DFT results

## beta-Si3N4, neutral interstitial H atom (H_i), 28-atom supercell, Si-rich conditions
DFT (r2SCAN) results
remark: doubtful: it includes the strain energy of another functional's geometry
defect formation enthalpy ΔH_f: 4.2 eV

## SnSiO4 in No. 65, neutral missing Si atom (V_Si), 24-atom supercell, elemental reference states
MACE-MPA-0 (machine-learned potential) results
defect formation enthalpy ΔH_f: 12.9 eV

## Li2AgSn in No. 216, neutral missing Ag atom (V_Ag), 32-atom supercell, elemental reference states
revPBE results
defect formation enthalpy ΔH_f: 1.1 eV

## A15 Ta3Ge, neutral missing Ge atom (V_Ge), 32-atom supercell, Ta-rich conditions
DFT (r2SCAN) results
defect formation enthalpy ΔH_f: 3.9 eV